A Ga atom (bonded to 4 O; 2.50 Å from the defect) at an O vacancy holding one H (charge -1; as H on metal; the missing O was bonded to 1 In, 1 Ga and 1 Zn; nearest metals Zn at 1.8 Å, In at 1.8 Å, In at 2.8 Å, In at 2.9 Å and Ga at 3.1 Å) in non-crystalline In–Ga–Zn oxide with [In]:[Ga]:[Zn] = 4:2:3 was studied in HSE06 on r²SCAN geometries (remark: such values missed their lab check; a learned potential made the glass; metals trap two of the electrons, and in HSE06 such forms are almost never as stable as charge +1; the sign means little, as η is near 1), where its C_Q(⁷¹Ga) equals 15.2 MHz.